formula  symmetry  case  method  remark  result
MgSn2O5  Cmcm  Sn vacancy  r2SCAN with HSE06 band edges  further charges may be stable  0–0 transition energy for electron capture starting from charge state +1 2.20 eV; relaxation energy for electron capture in charge state +1 1.58 eV
AlN  P42/mnm  Ti on Al's site  r2SCAN with HSE06 band edges  -  ZPL for capture of a valence-band hole (initial charge state 0) 3.69 eV; Franck–Condon shift for hole capture at charge 0 0.86 eV; average phonon energy ⟨ħω⟩ for hole trapping at a defect of charge 0 80 meV; lower-bound estimate of the Huang–Rhys parameter S for hole trapping in charge state 0 10.7; classical nonradiative hole-trapping barrier (defect charge 0 before capture) 2.33 eV; PL peak position for radiative hole capture by the 0 charge state 2.83 eV
CdSiP2  I-42d  P interstitial (P_{i})  r2SCAN with HSE06 band edges  -  0–0 transition energy for electron capture starting from charge state +1 1.17 eV; relaxation energy for electron capture in charge state +1 1.15 eV
marcasite-type RuTe2  Pnnm  F on Te's site  r2SCAN with HSE06 band edges  -  0–0 transition energy for electron capture starting from charge state 0 0.69 eV; relaxation energy for electron capture in charge state 0 0.23 eV; average phonon energy ⟨ħω⟩ for electron trapping at a defect of charge 0 18 meV; lower bound on the Huang–Rhys factor S for electron capture in charge state 0 13.0; classical CC-diagram barrier to nonradiative electron trapping by a defect of charge 0 0.22 eV; PL peak position for radiative electron capture by the 0 charge state 0.46 eV